Calculated properties

optB88-vdW//rev-vdW-DF2 predicts that HI(a) → H(a) + I(a) on the Mo(110) surface predosed with bromine to a coverage of 6.2 atoms/nm² (1.12 nm² cell) (remark: the same calculation in rev-vdW-DF2 missed its lab check on clean surfaces' barriers; the saddle is mainly another motion than the bond's breaking; the clean surface's value is doubtful) has a coverage-induced shift of the transition-state energy from its clean-surface value, both relative to the gas phase of 0.33 eV.
RPBE//r2SCAN+rVV10 gives the reaction Co(C5H5)(CO)* → Co(C5H5)* + CO* (further dissociation; following CoCp(CO)2 → Co(C5H5)(CO)* + CO*; the grafted Co is bonded to four Ta of the surface) on Ta(110) surface, no adsorbates or surface termination groups (1.23 nm² cell) (remark: not checked against measurements; a structure isn't fully relaxed; its electronic state is in doubt; the saddle may be that of another motion) a ΔE‡ of 0.85 eV and a reverse activation energy of 1.05 eV.
HSE06-D3(BJ)//r2SCAN+rVV10 predicts that the etch step (*O)SiF3 + HF(g) + H2O(g) → *OH + H2O(g) + SiF4(g) (HF breaking the last Si-O back bond, with H2O as the proton's relay; once the site has reacted with 2 HF) on a-SiO₂ surface at a coverage of 4.1 F nm⁻² (at the Si that starts bonded to F at 1.56, F at 1.57, F at 1.57 and O at 1.60 Å, whose 1.60 Å bond breaks, 1.45 nm² cell) (remark: r2SCAN+rVV10 missed its lab check on barriers; a higher saddle may lie on the way; one patch of a glass that a learned potential made; one site of one small amorphous model; the saddle covers only part of the step; the saddle may be that of another motion; the surface is metastable, as it has a lower form) has an Ea (from the adsorbed state) of 0.93 eV, a TS energy relative to isolated reactants of -0.16 eV, a reverse barrier height measured from the adsorbed product state of 0.64 eV and an overall activation energy (maximum energy rise from any state to any later state, desorption included) of 1.14 eV.
DFT (r2SCAN) gives aluminum replacing carbon (Al_C) in 4H-SiC (space group P6₃mc) (on the quasi-cubic site of C, net spin 1 μB at charge +4 and 2 μB at charge +3) (remark: it has rearranged away from the named sites; the spin is unsure; a lower electronic state was found; one vibration describes it poorly; one charge would lose its carrier to a band; from an extrapolated curve; such values missed their lab check) a S (q = +4, from the q = +3 geometry) of 19.
hybrid DFT (HSE06) gives aluminum replacing silicon (Al_Si) in zircon (ZrSiO₄) (charge +1, spin 1, about C2 symmetry, nucleus: O with 1 Si at 1.63 Å and 2 Zr at 2.13 to 2.32 Å, 2.79 Å from the atom with the most spin, mean of 2 alike) (remark: a lower, rearranged state exists) an oxygen-17 hyperfine interaction tensor eigenvalue closest to zero of 0.28 MHz, an intermediate-magnitude principal value of the ¹⁷O hyperfine tensor of 0.50 MHz, a ¹⁷O principal hyperfine coupling constant (largest in magnitude) of -9.61 MHz and a core-polarisation term of the isotropic ¹⁷O HFCC of 2.70 MHz.
r2SCAN+rVV10 predicts that amorphous Si₃N₄ with 4.3 F and 4.3 NH per nm², with adsorbed HBr (coverage 0.86 per nm², intact) (remark: one small patch, and a learned potential made the glass; the surface is metastable, as it has a lower form; at best metastable, as a reacted form is lower in r2SCAN+rVV10) has a surface deformation energy of 0.03 eV, an adsorbate preparation energy of 0.05 eV, an E_int between the deformed adsorbate and surface of -0.48 eV, a dispersion component of the adsorption energy from the nonlocal correlation functional of -0.13 eV, an adsorption-induced change in zero-point energy of 0.04 eV and a harmonic wavenumber of the highest-frequency adsorbate mode of 1909 cm-1.
DFT (r2SCAN) predicts that cobalt silicide (CoSi₂) (space group Fm3̄m) (fluorite-type structure, in tension along [211], other stresses relaxed) has a strain perpendicular to both the pulling direction and [011̄] at 1% axial extension of -0.2 %, a strain perpendicular to both the pulling direction and [011̄] at 2.5% axial extension of -0.4 %, a strain perpendicular to both the pulling direction and [011̄] at 5% axial extension of -0.5 % and a strain perpendicular to both the pulling direction and [011̄] at 7.5% axial extension of -0.3 %.
RPBE predicts that hafnium carbide (HfC) (space group Fm3̄m) (in shear on (001) along [110], other stresses relaxed) (remark: not checked against measurements) has a critical engineering shear strain at the stress peak of 24.5 %.
HSE06 on r2SCAN geometries gives an O atom (bonded to 1 In, 1 Ga and 1 Zn; 3.37 Å from the defect) at interstitial H (charge -1; as a hydroxyl; nearest metals Ga at 2.2 Å, Zn at 2.4 Å, Zn at 2.5 Å, Ga at 2.5 Å and Zn at 2.6 Å) in amorphous In-Ga-Zn-O (In:Ga:Zn = 1:2:1) (remark: such values missed their lab check; a learned potential made the glass; metals trap two of the electrons, and in HSE06 such forms are almost never as stable as charge +1; includes a lasting rearrangement of the glass) a C_Q (e²qQ/h) of ¹⁷O of 5.62 MHz.
DFT (r2SCAN) gives In on Si's site near the interface of Si3N4 on Si(001) (3.9 Å into the Si from interface 1) (remark: one site in one model; the same calculation in HSE06 missed its lab check) an E(+1/-1) − EV, with EV of Si of 0.03 eV.
DFT (r2SCAN) gives interstitial O near the Al₂O₃–In₀.₅Ga₀.₅As(001) interface (As-terminated In₀.₅Ga₀.₅As) (0.0 Å into the amorphous Al2O3 from interface 1, the upper As-terminated (001) face of In0.5Ga0.5As against Al2O3, bonded to 2 Al + 1 Ga at charge 0, bonded to 2 Al at charge -2, Fermi level at the VBM of In0.5Ga0.5As, against O2 molecules) (remark: one site in one model; the defect moves or rebonds away from this site; not checked against measurements) a formation energy of the 0 charge state of -4.06 eV and a formation energy of the -2 charge state of -2.49 eV.
r2SCAN+rVV10 predicts that a top Sn atom (originally bonded to 6 F) carrying 2 NH3 on SnF₄ (001) surface (1.65 nm² cell) has a Bader charge on Sn of 2.67 e, a total ligand charge from Bader analysis of 0.52 e, an outward movement of the Sn atom of 0.97 Å, a d_min(Sn–surface) of 2.08 Å and a remaining surface coordination of the Sn atom, ligands excluded of 5.